Simulation summary

* tetragonal GaMnSi (I4/mmm): PBEsol+DMFT at 600 K with a fixed double counting, paramagnetic paramagnet's gap by DMFT 0.0 eV, mass enhancement by DMFT 1.30, electronic heat capacity coefficient γ by DMFT, per formula unit 6.1 mJ/(mol K²), largest instantaneous local moment along one axis by DMFT 1.82 μB, paramagnet's largest lasting local moment along one axis by DMFT 0.30 μB
* cubic Cd20NdNi2 (Fd-3m): DFT (r2SCAN) shear modulus 27 GPa, Young's modulus 73 GPa
* monoclinic Ca4Ga8MgO17 (C2), no spin: r²SCAN+U formation energy -2.6 eV per atom
* NH3 (P213): r²SCAN+rVV10 formation energy -0.4 eV per atom
* tetragonal B4Fe4Na (P42/n): DFT (r2SCAN) formation energy -0.1 eV per atom
* (10-10) hexagonal Ge3NdV surface (P63/mmc): DFT (r2SCAN) work function 4.2 eV
* Fe2B2O5 (P-1): r²SCAN+U density 3.88 g/cm³, energy above competing phases 8 meV/atom
* Mg4TeSe2S (P-4m2): DFT (r2SCAN) shear modulus 17 GPa, Young's modulus 45 GPa